Computed values

Calculations on the Mo_Si defect in 4H-silicon carbide (lattice site of multiplicity 2 and Wyckoff letter a, bonded to 4 C, bond lengths averaging 1.88 Å) with DD-RSH-CAM yield a 300 K emission peak width (FWHM) for capture of a CBM electron by the +1 charge state of 0.44 eV.